PET-MAD-S 1.6 (machine-learned potential) run on VP₂ (vanadium diphosphide) (space group C2/m), -0.8% uniaxial strain along [001] finished: lowest optical phonon frequency at Γ (imaginary shown as negative) = 212.0 cm⁻¹
HSE06+D3(BJ) run on SnPtS2Se2 (space group C2/m), +0.8% uniaxial strain along [001] finished: lowest optical phonon frequency at Γ (imaginary shown as negative) = 87.35 cm⁻¹
DFT-r2SCAN run on CdBe₂S₂Se (space group Imm2) finished: lowest optical phonon frequency at Γ (imaginary shown as negative) = 86.19 cm⁻¹, average ε_∞ = 5.572, zero-frequency electronic refractive index (directional average) = 2.361
DFT-r2SCAN run on Ba₃Sc₂ZrO₉ (space group P3̄m1), +4.5% biaxial strain in the (11-20) plane finished: lowest optical phonon frequency at Γ (imaginary shown as negative) = 63.74 cm⁻¹
DFT-PBEsol run on LiRhS₂ (space group P3̄m1), +1.5% shear strain between [0001] and [1-100] finished: lowest optical phonon frequency at Γ (imaginary shown as negative) = 175.4 cm⁻¹
DFT-r2SCAN run on Rb₂SrMgBi₂ (space group P4̄m2) finished: lowest optical phonon frequency at Γ (imaginary shown as negative) = 43.71 cm⁻¹
DFT (LDA) run on Ag2ZnSnS4 (space group I-42m) finished: lowest optical phonon frequency at Γ (imaginary shown as negative) = 46.63 cm⁻¹
Stillinger-Weber (force field) run on CdZn3S4 (space group P-4m2), on the lattice of CdZn3Se4 finished: lowest optical phonon frequency at Γ (imaginary shown as negative) = 89.78 cm⁻¹
DFT-r2SCAN run on TiPtAuLi (space group I4̄m2) finished: lowest optical phonon frequency at Γ (imaginary shown as negative) = 78.53 cm⁻¹
r2SCAN+D3(BJ)-ATM run on NaGeCl₃ (space group R3c), +1.5% biaxial strain in the (0001) plane finished: lowest optical phonon frequency at Γ (imaginary shown as negative) = 38.80 cm⁻¹, average ε_∞ = 2.818, zero-frequency electronic refractive index (directional average) = 1.679, refractive index difference n_e − n_o = -0.033
r2SCAN+D3(BJ) run on LuInO₃ (space group P2₁/m) finished: lowest optical phonon frequency at Γ (imaginary shown as negative) = 61.92 cm⁻¹, average ε_∞ = 3.772, zero-frequency electronic refractive index (directional average) = 1.942
DFT-r2SCAN run on TlMgInI₂Br₄ (space group C2) finished: lowest optical phonon frequency at Γ (imaginary shown as negative) = 29.07 cm⁻¹, average ε_∞ = 3.885, zero-frequency electronic refractive index (directional average) = 1.971
DFT-r2SCAN run on CsCoS₂ (space group Immm), -3.6% uniaxial strain along [001] finished: lowest optical phonon frequency at Γ (imaginary shown as negative) = 19.41 cm⁻¹
DFT-r2SCAN run on AgCuGa₂O₄ (space group P6̄m2), -3.6% biaxial strain in the (0001) plane finished: lowest optical phonon frequency at Γ (imaginary shown as negative) = 43.84 cm⁻¹
DFT-HSE06 run on MnCo2AgN (space group P4/mmm) finished: lowest optical phonon frequency at Γ (imaginary shown as negative) = 148.3 cm⁻¹
r2SCAN+D3(BJ) run on HgGaCl₄ (space group P1̄) finished: lowest optical phonon frequency at Γ (imaginary shown as negative) = 27.90 cm⁻¹
DFT-HSE06 run on Li₅Ni (space group P6̄2m), on the lattice of Li5Pd finished: lowest optical phonon frequency at Γ (imaginary shown as negative) = 101.6 cm⁻¹
DFT-PBEsol run on Cs₂NaRhI₄Br₂ (space group C2/m) finished: lowest optical phonon frequency at Γ (imaginary shown as negative) = 24.03 cm⁻¹, average ε_∞ = 4.127, zero-frequency electronic refractive index (directional average) = 2.031
DFT-PBEsol run on ZnGaAlSeTe₃ (space group P1), on the lattice of ZnInAlSeTe3 finished: lowest optical phonon frequency at Γ (imaginary shown as negative) = 60.90 cm⁻¹
DFT-PBEsol run on Pb2ZnSe3 (space group Cc), on the lattice of Cd2ZnSe3 finished: lowest optical phonon frequency at Γ (imaginary shown as negative) = 28.49 cm⁻¹
r2SCAN+D3(BJ) run on Al₂PTaO₈ (space group Cmmm) finished: lowest optical phonon frequency at Γ (imaginary shown as negative) = -118.8 cm⁻¹, average ε_∞ = 3.974, zero-frequency electronic refractive index (directional average) = 1.994
DFT-PBEsol run on SnGe4SSe4 (space group R3m), -3% uniaxial strain along [0001] (remark: doubtful: it relaxed to a cell whose proportions differ from the given one's by over 8%) finished: lowest optical phonon frequency at Γ (imaginary shown as negative) = 26.38 cm⁻¹
DFT-PBEsol run on BaLuO₆I (space group P312), +3% biaxial strain in the (0001) plane finished: lowest optical phonon frequency at Γ (imaginary shown as negative) = 78.56 cm⁻¹
DFT-PBEsol run on MgSc₂Ti (space group P4/mmm) finished: lowest optical phonon frequency at Γ (imaginary shown as negative) = 148.1 cm⁻¹
PET-OMat-S (machine-learned potential) run on MnAgGa (space group P6₃/mmc), on the lattice of MnCuGa finished: lowest optical phonon frequency at Γ (imaginary shown as negative) = -82.80 cm⁻¹
DFT-HSE06 run on LaCoNiB2 (space group I-4m2) finished: lowest optical phonon frequency at Γ (imaginary shown as negative) = 120.0 cm⁻¹
DFT-PBEsol run on GaNbO₄ (gallium orthoniobate) (space group F4̄3m) finished: lowest optical phonon frequency at Γ (imaginary shown as negative) = 24.67 cm⁻¹, average ε_∞ = 2.443, zero-frequency electronic refractive index (directional average) = 1.563, refractive index difference n_e − n_o = 0.000
DFT-r2SCAN run on WSi₂C₃ (space group Imm2), +1.5% uniaxial strain along [001] finished: lowest optical phonon frequency at Γ (imaginary shown as negative) = 181.7 cm⁻¹
DFT-HSE06 run on TaCoGe (space group P4/nmm) finished: lowest optical phonon frequency at Γ (imaginary shown as negative) = 91.85 cm⁻¹
PET-MAD-S 1.6 (machine-learned potential) run on InAl2BAs4 (space group Amm2) finished: lowest optical phonon frequency at Γ (imaginary shown as negative) = 48.83 cm⁻¹, directionally averaged lattice thermal conductivity κ_L at room temperature = 15.86 W/m-K, directionally averaged lattice thermal conductivity at room temperature without isotope scattering = 15.93 W/m-K
DFT-PBEsol run on Ta₂NbCN₂ (space group Pm), +4.5% shear strain between [100] and [010] finished: lowest optical phonon frequency at Γ (imaginary shown as negative) = 128.3 cm⁻¹
DFT-PBEsol run on Sr4Mn4Sn3Ge (space group I4mm) (remark: not the ground state) finished: lowest optical phonon frequency at Γ (imaginary shown as negative) = 51.42 cm⁻¹